Computed values

HISS run on AgGeSb (space group P63mc) (remark: doubtful: it relaxed to a cell whose proportions differ from the given one's by over 8%) finished: mean density of states in a window of roughly ±0.2 eV centred on EF = 0.209 states/eV per atom
PBEsol run on La2Al2Se3S (space group Pm) (remark: doubtful) finished: hole eff. mass (directional harmonic avg.) = 0.695 m_e
DSH run on Ca2SnSe3 (space group P-3m1) finished: calculated Eg = 2.09 eV
LDA run on WMo2Cr (space group F-43m), -1.5% biaxial strain parallel to (001) finished: elastic strain energy = 11.82 meV atom⁻¹, avg. in-plane stress (+ = tension) = -9.348 GPa
SCAN0 run on In3GaAs3Sb (space group Pmm2) finished: calculated minimum direct energy gap = 1.011 eV
PET-MAD-S 1.6 (machine-learned potential) run on GaPSSe3 (space group P1) finished: volume = 25.8 Å3/atom
PBEsol run on AgPdSn (space group Imm2) finished: mass per unit volume = 10.46 g/cm³, mean nearest-neighbour distance = 2.811 Å, unit-cell parameter a = 3.482 Å, b lattice parameter = 3.514 Å, cell parameter along the c axis = 8.645 Å, average Pd-site bond length (12 nearest neighbors) = 2.962 Å
PBEsol run on FrRbNa2OBr2 (space group I4mm) finished: average high-frequency dielectric constant = 3.227, zero-frequency electronic refractive index (directional average) = 1.796